## CrPdAs (space group Pnma), (010) surface, 7.5 Å film
DFT-r2SCAN results
net moment: 1.12 μB per atom

## InMoO₄(001) surface (space group P2₁/c), 3.6-Å-thick slab
DFT-PBEsol results
net moment: 0.17 μB per atom

## Al₄CoCu₂(010) surface (space group Cm), 5.5-Å-thick slab
DFT-HSE06 results
net moment: 0.21 μB per atom

## BaO₆RuTe (space group P312)
DFT-HSE06 results
net moment: 0.22 μB per atom

## GdO₄Sr₂(100) surface (space group Pbam), 9.2-Å-thick slab
DFT-HSE06 results
net moment: 0.86 μB per atom

## AgAl₈Co₆Ir (space group Pm3̄m)
r2SCAN-L results
remark: doubtful
net moment: 0.15 μB per atom

## Cl₆CrRbV, (112̄0) surface slab, ~9 Å thick, outermost Cl replaced by F
DFT-HSE06 results
net moment: 0.67 μB per atom

## Mn2Co2Ni2Au2N (space group Fmmm)
DFT-PBEsol results
net moment: 1.02 μB per atom

## CoIr₂Ru₂ (space group Immm)
DFT-r2SCAN results
net moment: 0.30 μB per atom

## Fe₂MnNi₂Pd(110) surface (space group P4mm), 5.5-Å-thick slab
DFT-HSE06 results
net moment: 2.06 μB per atom

## FePt₄ (space group I4/m)
DFT-PBEsol results
net moment: 0.76 μB per atom

## C₂Co₅Ga (space group Immm)
DFT-r2SCAN results
remark: not the ground state; doubtful: it relaxed to a cell whose proportions differ from the given one's by over 8%
net moment: 0.50 μB per atom

## IrNiO₄(110) surface (space group I4₁md), 8.8-Å-thick slab
DFT-PBEsol results
remark: doubtful
net moment: 0.02 μB per atom

## Co₃Ir₂Rh(112̄0) surface (space group P3m1), 7.9-Å-thick slab
DFT-HSE06 results
net moment: 1.20 μB per atom

## PtU (space group R3̄m)
DFT-PBEsol results
net moment: 0.00 μB per atom
lab value: PtU (CrB type, Cmcm): saturation moment per atom = 0.1 μB (approximate, magnetization)

## Cs₂F₆NaTi(110) surface (space group Fm3̄m), 6.2-Å-thick slab
HISS results
net moment: 0.10 μB per atom

## CoPd2 (space group C2/m)
DFT-HSE06 results
net moment: 0.93 μB per atom

## Co₃Pd₂Pt, (100) surface slab, slab thickness of about 11 Å, surface indexed in the ordered cell
optB88-vdW results
net moment: 1.08 μB per atom

## ClH₂HoO₂ (space group P2₁/m)
mBEEF results
net moment: 0.67 μB per atom

## TiVS3 (space group P21/m), (100) surface, 11.4 Å film
BEEF-vdW results
net moment: 0.22 μB per atom

## MoTa₄, (001) surface slab, around 8 Å thick, {100} surface in the parent cubic setting, substitutional Zr on the outermost Ta sites
DFT-PBEsol results
remark: doubtful
net moment: 0.08 μB per atom

## Pd₁₃Rh₂ (space group P1̄)
DFT-r2SCAN results
remark: doubtful
net moment: 0.56 μB per atom

## CoMnSe₂ (space group P4̄m2), 2D sheet, 1-layer-thick film
MVS results
net moment: 1.63 μB per atom

## Al₄CoCuRu₂(110) surface (space group P4mm), 8.4-Å-thick slab
DFT-HSE06 results
net moment: 0.13 μB per atom